Simulation summary

crystal; space group; method; remark; result
Sc₄Cu₄O₄SSe₃; P4mm, No. 99; r²SCAN; without LO-TO splitting; maximum zone-center phonon frequency (no LO-TO splitting) 649 cm-1
ZnVO₃; Cmcm, No. 63; PET-OMat-S (machine-learned potential); -; incompressibility 118 GPa